* ScAlO3 (space group Cm), -1.6% uniaxial strain along [100]: r²SCAN longest distance from Al to its first shell of neighbours 2.032 Å, mean transverse strain 0.450 %
* VSe₂ (vanadium diselenide), free-standing 2D crystal, with the lattice vectors of NbSe₂: GGA-PBEsol net moment 0.31 μB/atom
* Na₂GeO₂ (space group P2₁2₁2₁, #19), with the lattice vectors of Na₂SnO₂: GGA-PBEsol bulk modulus 15 GPa
* LiNb₂AgO₆ (space group R32, #155), ε_[0001] = +2%, uniaxial: GGA-PBE theoretical smallest direct gap 1.341 eV